Calculations on an interstitial Mo atom in alpha-quartz GeO2 (space group P3_121) with r²SCAN (remark: the spin is unsure; a lower state may be missing) yield a local moment on the Mo atom (charge +1, in its PAW sphere) of 0.83 μB, a local moment on the Mo atom (charge 0, in its PAW sphere) of 1.70 μB, a local moment on the Mo atom (charge -1, in its PAW sphere) of 0.89 μB and a local moment on the Mo atom (charge -2, in its PAW sphere) of 1.56 μB.
With r²SCAN, we obtain for interstitial Mo in BN (space group F-43m) (remark: the spin is unsure; a lower state may be missing) a local moment on the Mo atom (charge +1, in its PAW sphere) of 0.57 μB.
With r²SCAN, we obtain for interstitial Mo in wurtzite AlN (space group P63mc) (remark: the spin is unsure; a lower state may be missing) a local moment on the Mo atom (charge +1, in its PAW sphere) of 0.71 μB.
Calculations on an interstitial Mo atom in tetragonal ZrO2 with r²SCAN (remark: the spin is unsure; a lower state may be missing; this charge state isn't settled) yield a local moment on the Mo atom (charge +5, in its PAW sphere) of 0.64 μB and a local moment on the Mo atom (charge +3, in its PAW sphere) of 0.67 μB.